Computed values

Task: estimate the GFN1-xTB (tight binding) result for fluorite-type cobalt disilicide (space group #225) (-3% biaxial strain in the (001) plane, other dimensions held) (remark: without LO-TO splitting).
Answer: maximum zone-center phonon frequency (no LO-TO splitting) 401 cm-1

Q: What does PET-MAD-S 1.6+D3(BJ) (machine-learned potential) give for ordered CdS0.5Se0.5 (space group #115) (remark: without LO-TO splitting)?
A: The maximum zone-center phonon frequency (no LO-TO splitting) is 256 cm-1.

Task: estimate the MEAM (force field) result for NiV2 (space group #225) (at 12 GPa) (remark: without LO-TO splitting).
Answer: maximum zone-center phonon frequency (no LO-TO splitting) 336 cm-1

Task: estimate the MACE-MPA-0 (machine-learned potential) result for HfSiC2 (space group #160) (remark: without LO-TO splitting).
Answer: maximum zone-center phonon frequency (no LO-TO splitting) 633 cm-1

Task: estimate the GGA-PBEsol result for a sheet of GeC (+0.8% uniaxial strain along a shortest lattice vector) (remark: without LO-TO splitting).
Answer: maximum zone-center phonon frequency (no LO-TO splitting) 858 cm-1

Q: What does DFT-LDA give for a free-standing 2D crystal of ordered AlTe0.5Se0.5 (remark: without LO-TO splitting)?
A: The maximum zone-center phonon frequency (no LO-TO splitting) is 450 cm-1.

Task: estimate the PET-OMat-S (machine-learned potential) result for CsCl-type HfCo (remark: not the ground state; without LO-TO splitting).
Answer: maximum zone-center phonon frequency (no LO-TO splitting) 162 cm-1

Task: estimate the r²SCAN result for CuScOS (space group #25) (remark: without LO-TO splitting).
Answer: maximum zone-center phonon frequency (no LO-TO splitting) 465 cm-1